Simulation summary

Th$_2$NiC$_2$ (I4/mmm) by r2SCAN → compression modulus 138 GPa